Calculated properties

DFT (r2SCAN) gives half-Heusler AsLiZn (F-43m) (+1% uniaxial strain along [110]) a calculated density of 4.718 g/cm³, an average nearest-neighbor distance ⟨d_NN⟩ of 2.555 Å, a d_min(Li–first shell) of 2.556 Å, a maximum distance from Li to its first-shell neighbors of 2.569 Å and an average Poisson strain of -0.179 %. Measurements on unstrained AsLiZn (zincblende, F-43m) find a density of 4.58 g/cm³.
GAM gives RbTlPdF3Br (Pm) a heat of formation of -1.7 eV per atom.
PET-OMat-S (machine-learned potential) predicts that tetragonal CCoCuY2 (P4/mmm) (remark: without LO-TO splitting) has a highest optical phonon frequency at Γ of 805 cm⁻¹.
DFT-PBEsol predicts that monoclinic GeO4Si (Cc) (+0.8% biaxial strain in the (001) plane) has a strain energy per atom of 0.395 meV per atom and an average in-plane stress (tensile positive) of 0.513 GPa.
hybrid DFT (HSE06) predicts that hexagonal LiPSr (P63/mmc) has a calculated density of 3.148 g/cm³, an average nearest-neighbor distance ⟨d_NN⟩ of 2.753 Å, a length of lattice vector a of 4.361 Å, a lattice parameter c of 8.039 Å and a mean distance d_avg of the 3 nearest atoms from the P site of 2.518 Å.
WC predicts that hexagonal B4TaZr (P6/mmm) (2 + 2 superlattice) has a calculated E_gap of 0.0 eV.
hybrid DFT (HSE06) predicts that orthorhombic BrCsF2 (Pnnm) (at 4 GPa) has a calculated E_gap of 5.1 eV.
PBEsol+D3(BJ) gives tetragonal AsBa2K2P (P-4m2) (remark: doubtful: it includes the strain energy of another functional's geometry) a ΔH_mix relative to KBaP (F-43m) and KBaAs (F-43m) of 1.413 meV per atom.
DFT (r2SCAN) predicts that TiNbNi2Zn2 (P-3m1) (-1% uniaxial strain along [1-100]) (remark: without LO-TO splitting) has a highest optical phonon frequency at Γ of 320 cm⁻¹.
DFT (r2SCAN) gives monoclinic Au2Ga2SeTe3 (C2) (-3.6% biaxial strain in the (001) plane) (remark: without LO-TO splitting) a highest optical phonon frequency at Γ of 232 cm⁻¹.
DFT-PBEsol gives BaMg (P4/mmm) a room-temperature resistivity of 28 μΩ-cm.
hybrid DFT (HSE06) predicts that rhombohedral Ag6Ca3Ge2Sr (R3m) has a calculated E_gap of 0.0 eV.
r2SCAN+D3(BJ)-ATM gives orthorhombic Hg4Se3Te (Amm2) an average volume per atom of 31 Å³ per atom.
PET-OMAD-S (machine-learned potential) gives NbAsP (C2/m) (remark: without LO-TO splitting) a highest optical phonon frequency at Γ of 359 cm⁻¹.
DFT (r2SCAN) gives rhombohedral AsInO2 (R-3m) (remark: without LO-TO splitting) a highest optical phonon frequency at Γ of 557 cm⁻¹.
DFT (LDA) predicts that orthorhombic SSeSr (Cmcm) has an average volume per atom of 25 Å³ per atom.